Si(100)-(2×1), with one H on each dimer atom, one impact of a neutral 50 eV Ar atom, incident at 75° from the normal, on a line that passes 1.61 Å from H 1.4 Å above the top and 0.75 Å from H 1.4 Å above the top, slab at 0 K, depths below the host's highest atom, negative above it by r²SCAN molecular dynamics (remark: one trajectory, not a mean) -> nearest-neighbor distance of the projectile at t = 25.9 fs 3.00 Å, nearest-neighbor distance of the projectile at t = 30.1 fs 2.48 Å, nearest-neighbor distance of the projectile at t = 64.7 fs 2.01 Å, nearest-neighbor distance of the projectile at t = 91.2 fs 1.93 Å, nearest-neighbor distance of the projectile at t = 96.9 fs 2.05 Å, nearest-neighbor distance of the projectile at t = 137.1 fs 2.75 Å
β-Si3N4(0001) with 6.0 NH2 and 6.0 NH per nm² after 6.0 NH2 per nm² were exchanged for Cl, one impact of a neutral 25 eV Ar atom, incidence ⊥ surface, H 0.08 Å off the incident axis at height 0.7 Å, N 0.49 Å off it at depth 0.1 Å, slab T = 0 K, depth from the top host atom (+ below, − above) by r²SCAN molecular dynamics (remark: one trajectory, not a mean) -> nearest-neighbor distance of the projectile at t = 1.2 fs 3.68 Å, nearest-neighbor distance of the projectile at t = 7.1 fs 3.20 Å, nearest-neighbor distance of the projectile at t = 13 fs 2.59 Å, nearest-neighbor distance of the projectile at t = 19 fs 1.96 Å, nearest-neighbor distance of the projectile at t = 25.1 fs 1.47 Å, nearest-neighbor distance of the projectile at t = 32.7 fs 1.76 Å
α-cristobalite SiO2(101) with 4.9 single silanols per nm², one impact of a neutral 50 eV Ar atom, incident along the normal, on a line that passes 0.60 Å from H 0.1 Å above the top and 1.31 Å from O 0.3 Å below the top, slab at 0 K, depths below the host's highest atom, negative above it by r²SCAN molecular dynamics (remark: one trajectory, not a mean) -> nearest-neighbor distance of the projectile at t = 0.8 fs 2.98 Å, nearest-neighbor distance of the projectile at t = 5 fs 2.34 Å, nearest-neighbor distance of the projectile at t = 9.2 fs 1.74 Å, nearest-neighbor distance of the projectile at t = 13.4 fs 1.37 Å, nearest-neighbor distance of the projectile at t = 18.4 fs 1.76 Å, nearest-neighbor distance of the projectile at t = 23.6 fs 2.08 Å
clean TiN(100) surface, one impact of a neutral 25 eV F atom, normal incidence, on a line 1.08 Å from N at the top and 1.12 Å from Ti 0.2 Å below the top, slab at 0 K, depth measured down from the highest host atom, negative above it by r²SCAN molecular dynamics (remark: one trajectory, not a mean) -> nearest-neighbor distance of the projectile at t = 29.6 fs 1.50 Å, nearest-neighbor distance of the projectile at t = 47.2 fs 2.30 Å, nearest-neighbor distance of the projectile at t = 118.1 fs 2.71 Å, nearest-neighbor distance of the projectile at t = 197.5 fs 2.55 Å, nearest-neighbor distance of the projectile at t = 291.1 fs 2.35 Å, nearest-neighbor distance of the projectile at t = 399.5 fs 1.81 Å